r²SCAN run on Sc₁₂Cu₅Sn (space group Immm, no. 71) finished: nearest-neighbour spacing d(Cu–Cu) = 2.40 Å, d_NN(Sc–Cu) = 2.54 Å, d_NN(Sc–Sn) = 3.12 Å
r²SCAN run on La₂ZnSi₃ (space group Fmmm, no. 69) finished: La 5d electron count per atom (filled states) = 2.4, occupied La 5d band center relative to the Fermi level = -2.35 eV, La 4f electron count per atom (filled states) = 0.1, occupied La 4f band center relative to the Fermi level = -2.01 eV, Zn 3d electron count per atom (filled states) = 9.9, occupied Zn 3d band center relative to the Fermi level = -8.15 eV
r²SCAN run on TiNb2Au (space group P4mm) finished: atomic volume = 17.4 Å^3/atom
r²SCAN run on Sr₂Rh₅Si₄ (space group Fmmm, no. 69) finished: incompressibility = 124 GPa